bare copper(111), HfCl4 adsorbed on a full inhibitor layer of 1-octanethiol (bound by OctSH → C8H17S* + ½ H2; 6.1 per nm²), less one molecule per cell,, supercell area of 1.48 nm²; r2SCAN+rVV10; shortest distance from the molecule's Cl to an inhibitor's H 2.90 Å; height of the precursor's Hf above the undisturbed layer's top heavy atom 1.6 Å; net Bader charge of the adsorbed molecule 0.01 e
amorphous Ta2O5 with 4.7 OH per nm², reaction BuPO3H2 → PC4H10O3* + H* (BuPO3H2 = butylphosphonic acid), 1.27 nm² cell, gas at 10 Pa; transition-state theory on rev-vdW-DF2//r2SCAN+rVV10 (remark: this method missed its lab check on sticking probabilities; a higher saddle may lie on the way; no saddle was found; one patch of a glass that a learned potential made; the product can fall back, so it assumes a further step that takes 1 s; the slab has a lower form); log10 of the net rate per site in s⁻¹, ignoring competing reactions (150 °C) 4.3; log10 of the net rate per site in s⁻¹, ignoring competing reactions (250 °C) 4.3; log10 of the net rate per site in s⁻¹, ignoring competing reactions (350 °C) 2.1; log10 of the net rate per site in s⁻¹, ignoring competing reactions (450 °C) -0.5
amorphous InGaZnO₄ cooled from the melt at 3 K/ps, O atom (of a hydroxyl; neighbours Ga at 2.03 Å (which has 5 O), In at 2.26 Å (6 O), Zn at 2.38 Å (5 O); H at 0.968 Å; 0.97 Å from the defect) at interstitial H (charge +1; as a hydroxyl; nearest metals Ga at 2.5 Å, Zn at 2.7 Å, Zn at 2.7 Å, In at 2.8 Å and Zn at 2.8 Å); HSE06 on r2SCAN geometries (remark: such values missed their lab check; a learned potential made the glass); quadrupole coupling C_Q of ¹⁷O -7.15 MHz; field-gradient asymmetry η 0.19
OH-terminated amorphous Al₂O₃ (7.2 OH nm⁻²), F atom (bonded to C) of intact adsorbed CH2F2, adsorption density 0.90 nm⁻²; HSE06 ΔSCF on r2SCAN+rVV10 geometries (remark: its lab check passed, but had no case like this; one small patch, and a learned potential made the glass; the surface is metastable, as it has a lower form); core-level F 1s binding energy (from the vacuum level of the adsorbate-free surface, calibrated to one measured line) 693.62 eV
one Au atom on free-standing pristine monolayer 1H-NbS2; RPBE on rev-vdW-DF2 geometries (remark: the same calculation in r2SCAN+rVV10 missed its lab check); binding energy (at its deepest site, against the free atom, positive if bound) 1.14 eV; energy relative to the free atom (at the transition state for passing through) 1.80 eV
hydroxylated α-cristobalite SiO₂(101) (single silanols, 4.9 OH/nm²), Hf atom (bonded to 4 O, and to O of the surface) of intact adsorbed Hf(OEt)4, adsorption density 0.61 nm⁻²; HSE06 ΔSCF on r2SCAN+rVV10 geometries (remark: its lab check passed, but had no case like this; its calibration, in a metal, may not carry over; at best metastable, as a reacted form is lower; less sure for a transition metal in a compound); core-level Hf 4f7/2 binding energy (from the vacuum level of the adsorbate-free surface, calibrated to one measured line) 21.55 eV
ferroelectric orthorhombic hafnia, Ru_Hf defect; HSE06; distance from the Ru atom to its nearest neighbour, O (charge 0) 1.93 Å; displacement of the Ru atom from the lattice site (charge 0) 0.27 Å; distance from the Ru atom to its nearest neighbour, O (charge -1) 2.00 Å; displacement of the Ru atom from the lattice site (charge -1) 0.26 Å; distance from the Ru atom to its nearest neighbour, O (charge -2) 2.07 Å; displacement of the Ru atom from the lattice site (charge -2) 0.43 Å
rutile TiO2 with 4 interstitial H and 1 Ti vacancy in 8 formula units, lowest-energy config. found, stress = 0, SG P1, ideal rutile axes, a ≤ b; PBEsol (remark: the same calculation in r2SCAN+rVV10 missed its lab check; the cell is polar, so this may be a frozen ferroelectric's response; undoped rutile TiO2 comes out much too soft); soft-mode frequency along a 99 cm-1; soft-mode frequency along b 88 cm-1; soft-mode frequency along c 158 cm-1; soft-mode share of the ionic permittivity along a 0.20; soft-mode share of the ionic permittivity along b 0.37; soft-mode share of the ionic permittivity along c 0.17
gaseous tin tetrachloride (SnCl4), Cl atom (bonded to Sn; one of 4 alike), isolated molecule; r2SCAN on r2SCAN+rVV10 geometries; Bader charge of Cl (ground state) -0.51 e; Bader charge of Cl (with the core hole, counting its charge) 0.15 e
CH3C(O)NCH2 adsorbed on Ru(0001); rev-vdW-DF2; zero-point energy change on adsorption 0.05 eV; net Bader charge on the adsorbate -0.64 e; work function change on adsorption (one adsorbate per 1.02 nm²) -0.94 eV; highest harmonic wavenumber of the adsorbate 3072 cm-1
the gas-phase dissociative electron attachment e⁻ + BeI → Be + I⁻; ωB97M-V//ωB97X-D3(BJ) (remark: not checked against measurements); thermochemical threshold energy at 0 K -0.80 eV
free-standing Hf₀.₅Zr₀.₅O₂ slab (parent phase: monoclinic P21/c, orientation: (111), cation layers: 3), Hf and Zr ordered in alternating planes, 4 × (O → 2 F) per face per 49 Å² surface cell; r2SCAN+rVV10 (remark: not checked against measurements); mean bond length of O bound to 3 cations (at the surface) 2.06 Å; mean Bader charge of O bound to 3 cations (at the surface) -1.27 e; mean bond length of O bound to 4 cations (at the surface) 2.21 Å; mean Bader charge of O bound to 4 cations (at the surface) -1.34 e
β-silicon nitride, Nb_Si defect; r2SCAN with HSE06 band edges (remark: less sure for a partly filled d or f shell; the host's gap may be too narrow; this method missed its lab check); transition level above valence band (+1/0) 2.74 eV; transition level below conduction band (+1/0) 3.03 eV; transition level above valence band (0/-1) 4.05 eV; transition level below conduction band (0/-1) 1.72 eV; transition level above valence band (-1/-2) 5.19 eV; transition level below conduction band (-1/-2) 0.57 eV
tantalum diboride (TaB₂) (P6/mmm), bound H–vacancy pair, with the vacancy on the Ta site,, H at a site neighboring 1 B; r2SCAN (remark: the real crystal is probably full of vacancies, unlike this ideal one; rough, from a coarse k-mesh); relaxation volume -3.0 Å³
a free neutral Mn atom, lowest spin-unrestricted state found; scalar-relativistic r2SCAN; net number of unpaired spins 5; highest occupied orbital energy -4.55 eV
O-site N dopant in amorphous InGaZnO (In/Ga/Zn = 1/4/1), 3-fold O site, pre-defect bonds to Ga of 1.83/1.92/2.15 Å; DD-PBE0 (remark: a learned potential made the glass; not checked against measurements, and a related check on crystals missed; one site in one model); reaction energy of filling the O vacancy (negative if favourable) (from ½N2, charge 0 when empty and -1 when filled, Fermi level at the conduction band minimum) -1.02 eV; reaction energy of filling the O vacancy (negative if favourable) (from ½N2, charge +2 when empty and -1 when filled, Fermi level at the conduction band minimum) -2.29 eV
gaseous W(CO)4, name: tetracarbonyltungsten; ωB97M-V without VV10//ωB97X-D3(BJ); dipole moment 4.82 D
zircon (ZrSiO₄), Vac_Zr defect, charge -3, spin 1/2, about Cs symmetry, nucleus: Si with 4 O at 1.58 to 1.66 Å, 3.24 Å from the atom with the most spin; HSE06 (remark: this charge is never the stable one; the state is in doubt); net spin on the atom (in its Voronoi cell) 0.000 electrons
Si₀.₇₅Ge₀.₂₅(001) channel strained to Si with HfO₂/SiO₂ as gate dielectric, Si atom (bonded to 1 H at 1.46 Å and 3 O at 1.61 to 1.62 Å; bonded to the added H; 2.9 Å into the amorphous SiO2 from the SiO2/HfO2 interface nearest the channel's upper face) at interstitial H (charge -1; 2.2 Å into the amorphous SiO2 from the Si0.75Ge0.25/SiO2 interface at the channel's upper face) in a stack; PBEsol ΔSCF on HSE06 geometries (remark: atoms' shifts narrowly missed their lab check; one small model of the interface; the alloy is an ordered stand-in; includes a wider rearrangement of the stack; atoms move off their sites; the frozen core made Si's shifts 12% too large in test molecules; includes this model's interface dipole); core-level Si 2p binding-energy shift (relative to the mean line inside the Si0.75Ge0.25 without the defect) 2.79 eV; initial-state part of the Si 2p shift (relative to the mean line inside the Si0.75Ge0.25 without the defect) 0.72 eV; final-state (screening) part of the Si 2p shift (relative to the mean line inside the Si0.75Ge0.25 without the defect) 2.07 eV
B11 TiAu (P4/nmm), at the r2SCAN equilibrium geometry; r2SCAN+SOC; mean Fermi velocity 4.61 ×10⁵ m/s
lanthanum-doped wurtzite AlN (8.33% of cation sites) with dopants only in alternate basal planes, Al₄₄La₄N₄₈ supercell, zero stress; r2SCAN (remark: not checked against measurements); lattice constant a 3.179 Å; lattice constant c 5.100 Å
vacuum-separated ZrO₂ (011) slab containing 8 cation planes and constructed from the non-centrosymmetric orthorhombic structure (space group Pca2_1), Ps along c, 1 × (NH₂⁻ on the + face, H⁺ on the − face) adsorbed per cell of area 38 Å²; r2SCAN+rVV10 (remark: not checked against measurements); mean bond length of NH2 bound to 1 cation (at the polarization's positive face) 2.05 Å; mean Bader charge of NH2 bound to 1 cation (at the polarization's positive face) -0.59 e; mean bond length of O bound to 2 cations (at the polarization's positive face) 1.99 Å; mean Bader charge of O bound to 2 cations (at the polarization's positive face) -1.26 e; mean bond length of O bound to 3 cations (at the polarization's positive face) 2.11 Å; mean Bader charge of O bound to 3 cations (at the polarization's positive face) -1.30 e
thermal ALD of RhAl on Al/Rh-terminated RhAl(110) from RhCp(CO)2, then AlH3(N(CH3)3), doses: 10 Pa for 2 s then 100 Pa for 10 s, with 5 s purges; a mean-field microkinetic model on r2SCAN+rVV10//rev-vdW-DF2 (worse than guessing on published processes) (remark: this model missed its lab check; the model has no sink for the precursor's carbon, so any that stays limits growth; no growth of RhAl, with solid C favoured; that may be false, as this functional puts deposition too far uphill; not yet steady); net Al growth per cycle (100 °C) 0.00 atoms/nm²; net Rh growth per cycle (100 °C) 0.00 atoms/nm²
non-crystalline Ga-Zn oxide of metal composition Ga:Zn = 1:1, O atom (neighbours Ga at 1.90 Å (which has 4 O), Zn at 1.97 Å (3 O), Zn at 2.05 Å (4 O), Zn at 2.13 Å (4 O); 3.48 Å from the defect) at interstitial H (charge -1; as H on metal; nearest metals Zn at 1.7 Å, Zn at 1.9 Å, Zn at 2.3 Å, Zn at 2.8 Å and Zn at 3.0 Å); LAK ΔSCF on r2SCAN geometries (remark: not checked against measurements; a learned potential made the glass; usually not the lowest form at this charge; includes a lasting rearrangement of the glass; without the cell's charged background, about 0.2 eV higher per unit of positive charge); core-level O 1s binding-energy shift (relative to its element's mean in the defect-free film) 0.25 eV
a free-standing (100) film of 6 cation layers cut from rock salt (Fm-3m) MgO, bare; HSE06 on r2SCAN+rVV10 geometries (remark: not checked against measurements; the k-mesh can miss a band edge); ionisation energy (mean of both faces) 6.09 eV; electron affinity (mean of both faces) 1.08 eV; calculated band gap (counting any surface states) 5.01 eV
F adatom on clean NiAl(110), 1.08/nm² coverage; r2SCAN+rVV10; net Bader charge on the adsorbate -0.89 e; work function change on adsorption 0.49 eV; magnitude of the adsorbate's Hirshfeld spin moment 0.00 μB
polar orthorhombic (Pca21) Hf0.5Zr0.5O2 with Al on 6.25% of the cation sites, Ge on 3.12% of the cation sites and compensating vacancies on 1.56% of the O sites, stress-free, one quasi-random Zr15Hf14Al2GeO63 cell; r2SCAN+rVV10; effective coordination number of Ge 5.7; mean bond length of Ge 1.899 Å; effective coordination number of O 3.2; mean bond length of O 2.100 Å
H-covered Ge(001)-2×1, band of the wag of GeH2 bonded to two Ge (mixed with the twist of GeH2 bonded to two Ge; 2 modes per cell) at the reacting site before the step H* + H* → H2(g) (with both atoms from the first of two neighbouring top atoms that aren't dimerised (GeH-H and GeH-H); each site atom also has an outer H), 2.6 nm² cell; rev-vdW-DF2 (remark: not checked against measurements); infrared intensity (per cell, field normal to the surface) 0.1 km/mol
bismuth-doped 4H-SiC (P6_3mc) containing 1.3×10²¹ cm⁻³ of substitutional Bi_C (2.78% of that sublattice), charge-neutral periodic doping, hexagonal site bonded to 4 silicon atoms, cell fixed to the undoped r2SCAN lattice, dopant site symmetry 3m, no spin-orbit interaction; HSE06 on r2SCAN geometries (remark: this method missed its lab check; another form is close in energy, and other methods may prefer it; dopant states pin the Fermi level, so the carrier count is an estimate); optical effective mass along c (undoped host with as many electrons in rigid bands) 0.662 m_e; optical effective mass perpendicular to c (undoped host with as many electrons in rigid bands) 0.364 m_e
gas-phase reaction SnH3(nPr) → SnH2 + C3H8; ωB97M(2)//PBE0-D3(BJ) (remark: not checked against measurements); reaction enthalpy at 298 K 57.0 kJ/mol
bixbyite indium(III) oxide, Zn_In-Hᵢ complex, charge +1, spin 1/2, on the In site with 6 O at a mean 2.19 Å, about C1 symmetry, nucleus: In with 6 O at 2.12 to 2.27 Å, 2.27 Å from the atom with the most spin; DD-PBE0 on HSE06 geometries (remark: the isotropic part lacks core polarization); isotropic ¹¹⁵In hyperfine coupling a -50.2 MHz; axial ¹¹⁵In hyperfine coupling b (A∥ = a + 2b) -2.11 MHz
HCl_ads → Cl_ads + H_ads on NiSi(111), Ni/Si-terminated; harmonic transition-state theory on RPBE//rev-vdW-DF2; log10 of the forward rate constant in s⁻¹ (200 °C) 10.7; log10 of the forward rate constant in s⁻¹ (300 °C) 10.9; log10 of the forward rate constant in s⁻¹ (400 °C) 11.0; log10 of the backward rate constant in s⁻¹ (300 °C, per site at unit coverages) -3.7; log10 of the reaction probability per collision from the gas (300 °C) -3.8